Computed values

| Crystal | Symmetry | experiment | Method | Remark | K<sub>0</sub> [GPa] |
|---|---|---|---|---|---|
| AuPd<sub>4</sub>W | #47 | - | GGA-PBEsol | - | 224 |
| wurtzite CdTe | P63mc | CdTe (cubic ZnS type, F-43m): bulk modulus 42 GPa (mean cation polyhedral modulus, equals crystal's by symmetry) | LDA | - | 46 |
| K2ICl | P4/mmm | - | r²SCAN | - | 14 |
| NbCrMo4 | P2/m | - | GGA-PBEsol | - | 257 |
| Rh<sub>4</sub>Co<sub>4</sub>W | #8 | - | MACE-MPA-0 (machine-learned potential) | - | 238 |
| Ti2VO4 | Fdd2 | - | r²SCAN | doubtful | 202 |
| CuLaSrTe<sub>3</sub> | #11 | - | PET-OMat-S (machine-learned potential) | - | 34 |
| InScY<sub>2</sub>Na<sub>4</sub>Se<sub>8</sub> | #12 | - | PET-OMat-S (machine-learned potential) | - | 38 |
| AgAlTeSe | I212121 | - | GGA-PBEsol | - | 55 |
| Bi<sub>4</sub>Sc<sub>2</sub>Ag<sub>5</sub>Li | #12 | - | PET-MAD-S 1.6 (machine-learned potential) | - | 59 |
| BiSb<sub>3</sub>S<sub>2</sub>Se<sub>4</sub> | #6 | - | rVV10 | - | 36 |
| Ti6Ni3AgAl2 | I4mm | - | MACE-MPA-0 (machine-learned potential) | - | 128 |
| V<sub>2</sub>CaB<sub>6</sub> | #71 | - | r²SCAN | - | 208 |
| FeMn<sub>2</sub>Ge | #216 | - | r²SCAN | doubtful | 139 |
| ZnSn<sub>2</sub>O<sub>3</sub> | #31 | - | rVV10 | - | 25 |
| Zn<sub>2</sub>Sn<sub>4</sub>Pb<sub>2</sub>SeS<sub>7</sub> | #1 | - | PET-OMat-S (machine-learned potential) | - | 22 |
| Co3PdNi6 | P21/m | - | GGA-PBEsol | - | 229 |
| Al<sub>5</sub>Ni<sub>4</sub>Co<sub>3</sub>Ti<sub>2</sub> | #99 | - | GGA-PBEsol | - | 181 |
| Co<sub>3</sub>Sc<sub>6</sub>As<sub>2</sub>P | #5 | - | SevenNet-0 (machine-learned potential) | - | 103 |
| NiFe<sub>8</sub> | #139 | - | PET-OMat-S (machine-learned potential) | - | 139 |
| La2Cu2O5 | C2/m | - | SevenNet-0 (machine-learned potential) | - | 106 |
| Pb<sub>3</sub>Sn<sub>5</sub>Ru | #189 | - | GGA-PBEsol | - | 57 |
| PtHfCa<sub>4</sub>O<sub>8</sub> | #10 | - | MACE-MPA-0 (machine-learned potential) | - | 119 |
| Sc<sub>4</sub>SiTe<sub>3</sub> | #139 | - | GGA-PBEsol | - | 72 |